DFT results

DFT-r2SCAN predicts that a vacant O site with F introduced at the defect near the boundary between Si$_{4}$O$_{5}$N$_{2}$ and (001)-oriented Si (a-Si$_{4}$O$_{5}$N$_{2}$ side of interface 1, d = 1.5 Å) (remark: one site in one model; not checked against measurements) has a passivation reaction energy (negative if exothermic) exchanging atoms with F2 molecules (Fermi level at mid-gap of Si) of -3.58 eV and a passivation reaction energy (negative if exothermic) from HF, releasing 1/2 H2 (Fermi level at mid-gap of Si) of -0.76 eV.

DFT-r2SCAN gives a vacant O site with F introduced at the defect near the boundary between HfO$_{2}$ and (001)-oriented Si (d = 6.5 Å from interface 1 (upper Si(001)/a-HfO$_{2}$ interface) into amorphous HfO$_{2}$) (remark: one site in one model; a lower structure may be missing; not checked against measurements) a passivation reaction energy (negative if exothermic) exchanging atoms with F2 molecules (Fermi level at mid-gap of Si) of -5.83 eV and a passivation reaction energy (negative if exothermic) from HF, releasing 1/2 H2 (Fermi level at mid-gap of Si) of -3.01 eV.

HISS gives a regular As-As bond with 2 added F atoms near the Al$_{2}$O$_{3}$/As-terminated In$_{0.5}$Ga$_{0.5}$As(001) interface (1.2 Å into In$_{0.5}$Ga$_{0.5}$As from its As-terminated (001) underside, which forms interface 2 with Al$_{2}$O$_{3}$) (remark: one site in one model; a lower state of another sort isn't counted; the passivant doesn't stay bonded at the defect; includes a wider rearrangement of the stack; not checked against measurements) a passivation reaction energy (negative if exothermic) exchanging atoms with F2 molecules (Fermi level at mid-gap of In0.5Ga0.5As) of -8.11 eV and a passivation reaction energy (negative if exothermic) from 2 HF, releasing H2 (Fermi level at mid-gap of In0.5Ga0.5As) of -2.03 eV.

DFT-HSE06 predicts that 2 added F at a regular Ge-Ge bond near the GeO$_{2}$/Ge(001) interface (in the germanium, 1.1 Å away from interface 1) (remark: one site in one model; not checked against measurements) has a passivation reaction energy (negative if exothermic) exchanging atoms with F2 molecules (Fermi level at mid-gap of Ge) of -6.05 eV and a passivation reaction energy (negative if exothermic) from 2 HF, releasing H2 (Fermi level at mid-gap of Ge) of -0.24 eV.

DFT-r2SCAN gives defect complex of an oxygen vacancy and an added fluorine atom near the a-HfO$_{2}$/a-Al$_{2}$O$_{3}$ heterointerface (a-HfO$_{2}$ side of interface 1, d = 1.9 Å) (remark: one site in one model; the defect moves or rebonds away from this site; a lower structure may be missing; a nearby site is lower; a lower state of another sort isn't counted; not checked against measurements) a passivation reaction energy (negative if exothermic) exchanging atoms with F2 molecules (Fermi level at mid-gap of amorphous HfO2) of -4.01 eV and a passivation reaction energy (negative if exothermic) from HF, releasing 1/2 H2 (Fermi level at mid-gap of amorphous HfO2) of -1.19 eV.

DFT-r2SCAN gives a V_N–2F complex near the Al$_{2}$O$_{3}$/GaN(0001) interface (N-face GaN(000-1)/Al$_{2}$O$_{3}$, interface no. 2, 0.9 Å on the GaN side) (remark: one site in one model; includes a wider rearrangement of the stack; its depth differs with its charge; not checked against measurements) a passivation reaction energy (negative if exothermic) exchanging atoms with F2 molecules (Fermi level at mid-gap of GaN) of -7.71 eV and a passivation reaction energy (negative if exothermic) from 2 HF, releasing H2 (Fermi level at mid-gap of GaN) of -2.08 eV.

HISS predicts that an S vacancy with added F near the interface of amorphous SiO2 on monolayer MoS2 (1.5 Å into the monolayer MoS2 from interface 1) (remark: one site in one model; not checked against measurements) has a passivation reaction energy (negative if exothermic) exchanging atoms with F2 molecules (Fermi level at mid-gap of monolayer MoS2) of -3.79 eV and a passivation reaction energy (negative if exothermic) from HF, releasing 1/2 H2 (Fermi level at mid-gap of monolayer MoS2) of -0.75 eV.